- pristine InP (110) facet, O atom (in OH; bonded to H, and to In of the surface) of the adsorbed product of the step H2O → OH* + H* (H2O dissociates at a bond to H), θ = 0.68 nm⁻²: r2SCAN on r2SCAN+rVV10 geometries (remark: the product may have lower forms) ground-state QTAIM charge of O -1.22 e, QTAIM charge of O in the presence of the core hole, including the hole's charge -0.75 e, Bader electrons gained by the adsorbate upon core-hole creation (overestimates the charge transfer) 0.34